Simulation summary

* NpGaLiCl6 (space group No. 102): r²SCAN+U sizes of spin moments (with spin-orbit coupling, Np) 2.75 μB, net spin moment (with spin-orbit coupling) 2.88 μB per formula unit
* TiHgCl3 (space group No. 2): r²SCAN+U+rVV10 sizes of spin moments (with spin-orbit coupling, Ti) 0.81 μB
* Cr3NiP6Te2O24 (space group No. 1): r²SCAN+U sizes of spin moments (with spin-orbit coupling, Ni) 1.68 μB, net spin moment (with spin-orbit coupling) 1.99 μB per formula unit
* LaBaSb (space group No. 139): r²SCAN+rVV10 sizes of spin moments (with spin-orbit coupling, La) 0.39 μB, net spin moment (with spin-orbit coupling) 0.82 μB per formula unit
* Tl2CaMnCl6 (space group R-3): r²SCAN+U+rVV10 sizes of spin moments (with spin-orbit coupling, Mn) 4.48 μB
* PtCoVTa (space group No. 47): r2SCAN sizes of spin moments (with spin-orbit coupling, V) 1.11 μB, sizes of spin moments (with spin-orbit coupling, Co) 1.22 μB
* CeNaTeS (space group No. 160): r²SCAN+rVV10 sizes of spin moments (with spin-orbit coupling, Ce) 1.00 μB
* CrTlGeTe3 (space group No. 11): r²SCAN+rVV10 sizes of spin moments (with spin-orbit coupling, Cr) 3.18 μB, net spin moment (with spin-orbit coupling) 3.01 μB per formula unit
* IrMgCa2O6 (space group No. 12): r2SCAN sizes of spin moments (with spin-orbit coupling, Ir) 1.06 μB, sizes of spin moments (with spin-orbit coupling, O) 0.15 μB
* Os2USi2 (space group No. 139): r2SCAN sizes of spin moments (with spin-orbit coupling, U) 1.94 μB
* Rb2IrNb3O12 (space group R-3m): r2SCAN sizes of spin moments (with spin-orbit coupling, Ir) 0.66 μB, net spin moment (with spin-orbit coupling) 1.89 μB per formula unit
* TiZrAmEuO6 (space group No. 216): r²SCAN+U sizes of spin moments (with spin-orbit coupling, Eu) 6.77 μB, sizes of spin moments (with spin-orbit coupling, Am) 6.24 μB, sizes of spin moments (with spin-orbit coupling, Ti) 0.18 μB, net spin moment (with spin-orbit coupling) 13.83 μB per formula unit
* TaScMn2O6 (space group No. 14): r²SCAN+U sizes of spin moments (with spin-orbit coupling, Mn) 4.19 μB
* Na2TlReCl8 (space group P2/m): r²SCAN+rVV10 sizes of spin moments (with spin-orbit coupling, Re) 1.64 μB
* MnPd3Te8 (space group C2/m): r²SCAN+rVV10 sizes of spin moments (with spin-orbit coupling, Mn) 3.72 μB
* Sn2NpLiBr8 (space group No. 10): r²SCAN+U sizes of spin moments (with spin-orbit coupling, Np) 3.65 μB, net spin moment (with spin-orbit coupling) 3.88 μB per formula unit
* Sn2CrTi6 (space group No. 189): r2SCAN sizes of spin moments (with spin-orbit coupling, Cr) 2.06 μB
* WTl3Br6 (space group No. 14): r²SCAN+U+rVV10 sizes of spin moments (with spin-orbit coupling, W) 2.04 μB
* Pt4Ni3Sb (space group No. 139): r2SCAN sizes of spin moments (with spin-orbit coupling, Pt) 0.19 μB, net spin moment (with spin-orbit coupling) 2.97 μB per formula unit
* BiCoY3 (space group No. 11): r²SCAN+rVV10 sizes of spin moments (with spin-orbit coupling, Co) 1.41 μB, net spin moment (with spin-orbit coupling) 2.22 μB per formula unit
* PuPa2Rb2Se6 (space group No. 12): r²SCAN+rVV10 sizes of spin moments (with spin-orbit coupling, Pa) 1.03 μB, sizes of spin moments (with spin-orbit coupling, Pu) 4.91 μB, net spin moment (with spin-orbit coupling) 7.69 μB per formula unit
* V2PuHgO8 (space group No. 12): r²SCAN+U sizes of spin moments (with spin-orbit coupling, Pu) 3.36 μB, net spin moment (with spin-orbit coupling) 3.83 μB per formula unit
* CoMg30BiO32 (space group No. 123): r²SCAN+U sizes of spin moments (with spin-orbit coupling, Co) 1.84 μB, net spin moment (with spin-orbit coupling) 2.00 μB per formula unit
* Fe8Nb3Hf (space group No. 156): r2SCAN sizes of spin moments (with spin-orbit coupling, Hf) 0.44 μB, net spin moment (with spin-orbit coupling) 16.77 μB per formula unit